At the ωB97X-D3(BJ) level, the transition state of the gas-phase reaction CoCp2 + Si(OH)3(Si(OH)3) → Co(Si(OH)3)Cp + Si(OH)3(cyclo[CHCHCHCHCH]) (doublet path, step 1 of 2; second reactant: a molecular model of an oxygen vacancy, which is an Si-Si bond; surface modeled: silica) (remark: another of the model's groups binds in the highest saddle, which may lie too low) shows a Co-C distance (bond that the reaction breaks) of 2.11 Å, a Co-C Mayer bond order (bond that the reaction breaks) of 2.24, a Si-Si distance (bond that the reaction breaks) of 2.43 Å, a Si-Si Mayer bond order (bond that the reaction breaks) of 0.61, a Co-Si distance (bond that the reaction forms) of 2.46 Å and a Co-Si Mayer bond order (bond that the reaction forms) of 0.33.
According to ωB97X-V, the transition state of the gas-phase ligand exchange CoCp2 + Al(CH3)3 → Co(CH3)Cp + Al(CH3)2Cp (S = 1/2 pathway, step 2/2) (remark: spin-contaminated) has a Co-C distance (bond that the reaction breaks) of 2.28 Å, a Co-C Mayer bond order (bond that the reaction breaks) of 0.82, a Al-C distance (bond that the reaction breaks) of 3.05 Å, a Al-C Mayer bond order (bond that the reaction breaks) of 0.09, a Co-C distance (bond that the reaction forms) of 1.95 Å and a Co-C Mayer bond order (bond that the reaction forms) of 0.98.